monoclinic HfO2 [P21/c], F on O's site next to Sc on Hf's site, charge +1, spin 1/2, on the O site with 3 Hf at a mean 2.08 Å, about C1 symmetry, nucleus: Hf with 7 O at 2.04 to 2.23 Å, 2.23 Å from the atom with the most spin by hybrid DFT (HSE06) (remark: the isotropic part lacks core polarization) -> A_iso(¹⁷⁷Hf) -14.5 MHz, ¹⁷⁷Hf anisotropic hyperfine parameter b (A∥ = a + 2b) -0.64 MHz